{"formula": "Tc3ReZrHf", "sg": "R3m, no. 160", "xc": "r2SCAN", "density [g/cc]": 12.23, "E_compound − E_competing phases [meV/atom]": 33, "E_coh per atom [eV per atom]": 6.75, "D(EF) [per eV per atom]": 1.11}
{"formula": "NaTlCrCl4", "sg": "Pmmm", "xc": "r2SCAN", "density [g/cc]": 3.14, "E_compound − E_competing phases [meV/atom]": 148, "E_coh per atom [eV per atom]": 3.10}